First-principles data

formula & symmetry & system & theory & remark & result \\
\hline
Zr$_8$Ir$_5$RhPd$_2$ & Cm & on the lattice of Zr8Ir5RhCo2 & HSE & - & calculated band gap E$_g$ 0.00 eV \\
BaSrZrS$_4$ & I4mm & - & B3PW91 & - & calculated band gap E$_g$ 1.68 eV \\
ordered Rb$_{1.5}$Na$_{0.5}$AuP & Pm & - & GGA-PBEsol & - & V/N 28.6 Å³ per atom \\
VNiSb & P6$_3$/mmc & - & PBEsol+SOC & - & density of states within about 0.4 eV of the Fermi energy 0.980 states/eV per atom; highest spin magnetic moment among all atomic sites 0.917 Bohr magnetons; maximum magnitude of the site-projected orbital moment 0.019 Bohr magnetons \\
Pb$_2$CdSnSe$_4$ & R3m & - & r²SCAN & - & calculated band gap E$_g$ 0.55 eV \\
KAlTe2 & I4/mcm & - & r2SCAN+D3(BJ) & doubtful: it includes the strain energy of another functional's geometry & E$_{form}$ -0.95 eV per atom \\
B$_5$H$_9$ (pentaborane) & I4mm & - & r2SCAN+D3(BJ) & - & calculated minimum direct band gap 6.157 eV \\
Sr$_3$MgO & Pm$\bar{3}$m & - & vdW-DF2 & - & E$_{form}$ -1.24 eV per atom \\
Ni$_3$N$_2$ & R$\bar{3}$c & - & PET-OMat-S (machine-learned potential) & - & lowest zone-center optical phonon frequency (negative if imaginary) -71.12 1/cm \\
B6NP4As & P3m1 & - & WC & doubtful: the gap is so narrow that the bands may be inverted & m$_h$* (harmonic average over directions) 0.348 m₀ \\
Pt$_5$PbGe & P4/mmm & - & PBEsol+SOC & - & density of states within about 0.2 eV of the Fermi energy 0.154 states/eV per atom \\
TaTi2Se4Te2 & P3m1 & - & r2SCAN+D3(BJ) & doubtful: the average over energy may be far from the value at the Fermi level itself, and can even change the other way & density of states within about 0.2 eV of the Fermi energy 0.687 states/eV per atom \\
thortveitite-type magnesium pyroarsenate & - & +1% uniaxial strain along [010] & GGA-PBEsol & - & m$_e$* 0.40 m₀ \\
CoCu$_3$Al & I4mm & - & SevenNet-l3i5 (machine-learned potential) & doubtful: it relaxed to a cell whose proportions differ from the given one's by over 8% & C$_{11}$ 115.5 GPa; C$_{12}$ 152.1 GPa; C$_{13}$ 120.9 GPa; C$_{33}$ 216.6 GPa; C$_{44}$ 69.91 GPa \\
Na2AgAsS4 & I-4 & - & GGA-PBEsol & - & V/N 22.7 Å³ per atom \\
Mg$_3$InN$_3$ & P6$_3$/mmc & - & r²SCAN & without LO-TO splitting & highest optical phonon frequency at Γ 718 1/cm \\